DFT results

Within r²SCAN+rVV10, Ba3Mo2O7 (space group I4/mmm) is found to have a net magnetization of 0.00 μ_B/atom.
Within r²SCAN+U+rVV10, FeTiSnO6 (space group Cm) is found to have a net magnetization of 0.00 μ_B/atom.
Within r²SCAN+rVV10, chalcopyrite BeSiAs2 is found to have a net magnetization of 0.00 μ_B/atom.
Within DFT-r2SCAN, LiLuO2 (space group I41/amd) is found to have a net magnetization of 0.00 μ_B/atom.